First-principles data

According to DFT (LDA), Al<sub>5</sub>InP<sub>4</sub>As<sub>2</sub> in Cm has a computed band-gap energy of 1.63 eV.
According to DFT (LDA), SbTaSe4 in P-6m2 (-3% biaxial strain in the (0001) plane) has a computed band-gap energy of 0.00 eV.